First-principles data

crystal & space group & functional & result \\
\hline
Sc$_2$Zr & Cmcm, no. 63 & r²SCAN & width of hyperbolic range 0.00 eV; mean interband ε2 from 800 to 2500 nm 27 \\
RbUWO$_6$ & Imma, no. 74 & r2SCAN+U & mean electron mass 1.00 electron masses \\